tetragonal RhTi, +2% biaxial strain in the (001) plane by HSEsol → calculated band gap 0.00 eV [experimental value: unstrained RhTi (phase not stated): band gap 0 eV (a metal, no gap)]
TaBiPb₂O₆ (Pmm2, orthorhombic) by HSEsol → calculated band gap 2.25 eV
Zr₂CaBaO₆ (Amm2, orthorhombic), on the lattice of BaCaTi2O6 by r2SCAN → calculated band gap 4.20 eV
C₁₆H₁₀HgN₄O₂ (P1̄, triclinic) by r2SCANh → calculated band gap 2.69 eV